Computed values

According to revTPSS, substitutional niobium on the hafnium site (NbHf) (next to 2 C and 4 N) in Hf₃C₂N (space group I4/mmm, #139) (1 in 15) has a DOS within ~0.4 eV of E_F of 0.201 states/eV per atom.
At the r2SCAN level, K₂MgNiF₆ (space group P4/mmm, #123) shows a largest atomic spin magnetic moment of 1.779 Bohr magnetons and an excess enthalpy over a mechanical mixture of Pm3̄m KNiF₃ and Pm3̄m KMgF₃ of -3.654 meV per atom.
According to PBE, Cs₂PbGeI₆ (space group P4/m, #83) has a formation enthalpy of -1.06 eV atom⁻¹.
According to PET-OMat-S (machine-learned potential), NiAlO₃ (space group R3̄, #148) has an average volume per atom of 9.3 Å³ per atom.